Simulation summary

## Mo(110) slab with a p(2×1) array of O adatoms in threefold-coordinated hollows (½ monolayer), surface Mo atom (bonded to H, O and 10 Mo, and to S of the adsorbate; 1.1 Å below the adsorbate-free surface's top heavy atom) beside reacted EtSH (split into C2H5S (on Mo) and H (on Mo)), surface coverage 0.89 nm⁻²
r²SCAN ΔSCF on r²SCAN+rVV10 geometries results
remark: its lab check passed, but had no case like this; other products may be lower
core-level Mo 3d5/2 binding energy (from the Fermi level, calibrated to one measured line): 228.14 eV
core-level Mo 3d5/2 binding-energy shift (relative to the substrate's own line): 0.24 eV
initial-state part of the Mo 3d5/2 shift (relative to the substrate's own line): 0.34 eV
final-state (screening) part of the Mo 3d5/2 shift (relative to the substrate's own line): -0.10 eV